Calculations on MnPt3Si4Sr2 (P-4m2, #115) with r2SCAN meta-GGA yield a states at the Fermi level per eV per atom of its element (Sr 4d) of 0.34, a states at the Fermi level per eV per atom of its element (Mn 3d) of 0.50, a states at the Fermi level per eV per atom of its element (Pt 5d) of 0.24 and a states at the Fermi level per eV per atom of its element (Si 3p) of 0.38. Calculations on Co4NiPt3 (Immm, #71) with r2SCAN meta-GGA yield a states at the Fermi level per eV per atom of its element (Co 3d) of 0.90, a states at the Fermi level per eV per atom of its element (Ni 3d) of 0.89 and a states at the Fermi level per eV per atom of its element (Pt 5d) of 0.36. Calculations on CoNiScSi2 (I-4m2, #119) with r2SCAN meta-GGA yield a states at the Fermi level per eV per atom of its element (Sc 3d) of 0.58, a states at the Fermi level per eV per atom of its element (Co 3d) of 0.56, a states at the Fermi level per eV per atom of its element (Ni 3d) of 0.32 and a states at the Fermi level per eV per atom of its element (Si 3p) of 0.20. Calculations on antiperovskite OPbSr3 (Pm-3m, #221) with r²SCAN+rVV10 yield a states at the Fermi level per eV per atom of its element (Sr 4d) of 0.003, a states at the Fermi level per eV per atom of its element (Pb 6s) of 0.00, a states at the Fermi level per eV per atom of its element (Pb 6p) of 0.004 and a states at the Fermi level per eV per atom of its element (O 2p) of 0.00. Calculations on Fe14CoGa (Cmmm) with r2SCAN meta-GGA yield a states at the Fermi level per eV per atom of its element (Fe 3d) of 0.41, a states at the Fermi level per eV per atom of its element (Co 3d) of 0.16, a states at the Fermi level per eV per atom of its element (Ga 4s) of 0.053 and a states at the Fermi level per eV per atom of its element (Ga 4p) of 0.22. Calculations on FeNi8S8 (Fm-3m, #225) with r2SCAN meta-GGA yield a states at the Fermi level per eV per atom of its element (Ni 3d) of 0.81, a states at the Fermi level per eV per atom of its element (Fe 3d) of 0.68 and a states at the Fermi level per eV per atom of its element (S 3p) of 0.45. Calculations on NbCoRhIn (F-43m) with r2SCAN meta-GGA yield a states at the Fermi level per eV per atom of its element (Nb 4d) of 0.29, a states at the Fermi level per eV per atom of its element (Co 3d) of 0.099, a states at the Fermi level per eV per atom of its element (Rh 4d) of 0.090, a states at the Fermi level per eV per atom of its element (In 5s) of 0.001 and a states at the Fermi level per eV per atom of its element (In 5p) of 0.045. Calculations on AsInLa (P4/nmm, #129) with r²SCAN+rVV10 yield a states at the Fermi level per eV per atom of its element (La 5d) of 0.37, a states at the Fermi level per eV per atom of its element (La 4f) of 0.072, a states at the Fermi level per eV per atom of its element (In 5s) of 0.057, a states at the Fermi level per eV per atom of its element (In 5p) of 0.30, a states at the Fermi level per eV per atom of its element (As 4s) of 0.007 and a states at the Fermi level per eV per atom of its element (As 4p) of 0.066. Calculations on GaVZn (P4/nmm, #129) with r2SCAN meta-GGA yield a states at the Fermi level per eV per atom of its element (V 3d) of 0.90, a states at the Fermi level per eV per atom of its element (Zn 3d) of 0.008, a states at the Fermi level per eV per atom of its element (Ga 4s) of 0.042 and a states at the Fermi level per eV per atom of its element (Ga 4p) of 0.19. Calculations on IrSnV6 (Pm-3, #200) with r2SCAN meta-GGA yield a states at the Fermi level per eV per atom of its element (V 3d) of 0.97, a states at the Fermi level per eV per atom of its element (Ir 5d) of 0.37, a states at the Fermi level per eV per atom of its element (Sn 5s) of 0.027 and a states at the Fermi level per eV per atom of its element (Sn 5p) of 0.11. With r2SCAN meta-GGA, we obtain for AuPdV (I4mm, #107) a states at the Fermi level per eV per atom of its element (V 3d) of 0.71, a states at the Fermi level per eV per atom of its element (Pd 4d) of 0.19 and a states at the Fermi level per eV per atom of its element (Au 5d) of 0.086. Calculations on Au3BaZn2 (Cmcm, #63) with r2SCAN meta-GGA yield a states at the Fermi level per eV per atom of its element (Ba 5d) of 0.68, a states at the Fermi level per eV per atom of its element (Au 5d) of 0.052 and a states at the Fermi level per eV per atom of its element (Zn 3d) of 0.007.